[r2SCAN + Boltzmann transport with electron-phonon scattering] L10 GaTi (remark: this method missed its lab check): electron-phonon resistivity at 295 K along [100] = 11.8 uOhm cm, ρc(295 K), phonon-limited = 26.4 uOhm cm, resistivity due to phonon scattering at T = 295 K (1/σ_avg, with σ averaged over directions) = 14.4 uOhm cm, λ_mfp at 295 K, from ρλ/ρe-ph = 6.61 nm
[r2SCAN meta-GGA] amorphous Ga-Zn oxide (Ga:Zn = 1:1), O atom (bonded to 1 Ga and 3 Zn at 1.93 to 2.06 Å), defect-free, quenched sample 2 (remark: such values missed their lab check; a learned potential made the glass): oxygen-17 quadrupolar coupling C_Q = 2.23 MHz, electric field gradient asymmetry parameter = 0.81
[r2SCAN meta-GGA] Cu (Fm-3m), 1/6[11-2](111) slip, beside an intrinsic fault, as in twinning: Burgers vector magnitude of the slip = 1.460 angstrom
[HSE06 hybrid DFT] h-BN, Mn dopant on a B site (Mn_B) (remark: this method missed its lab check on levels): 300 K emission peak width (FWHM) for capture of a VBM hole by the -1 charge state = 0.57 eV
[PBE0-D3(BJ)//ωB97X-D3(BJ)] the gas-phase ion-pair formation e⁻ + PtBr4 → PtBr3⁺ + Br⁻ + e⁻ (remark: not checked against measurements; a ground state's spin is unsure): Eth (thermochemical, 0 K) = 8.06 eV
[DFT (PBEsol)] RuSi (Pm-3m), Ni on Si's site (remark: not checked against measurements; it's magnetic in only some functionals): formation energy above that of the most favorable Ni site, at the Ru-rich extreme where the formation energy of a native defect falls to zero = 0.00 eV, formation energy above that of the most favorable Ni site, at the Si-rich extreme where the formation energy of a native defect falls to zero = 2.45 eV, relative formation energy of Ni (most stable site = 0) at chemical potentials midway between the two limits = 0.90 eV
[HSE06 on r2SCAN geometries] a-InGaZnO4 obtained at a quenching rate of 270 K ps⁻¹, Ga atom (bonded to 5 O; 3.66 Å from the defect) at an O vacancy (charge 0; the missing O was bonded to 1 In and 3 Zn; nearest metals In at 1.4 Å, Zn at 1.7 Å, Zn at 2.1 Å, Zn at 2.4 Å and Ga at 3.7 Å) (remark: such values missed their lab check; a learned potential made the glass; the sign means little, as η is near 1): ⁷¹Ga NMR quadrupolar coupling parameter C_Q = 15.7 MHz
[ωB97M-V//r2SCAN+rVV10] RuO4 adsorbed on fluorinated monoclinic ZrO2(-111), with 18.0 F per nm², coverage 0.75 per nm², intact (remark: not checked against measurements; the surface is metastable, as it has a lower form): adsorption energy (negative if bound) = -0.67 eV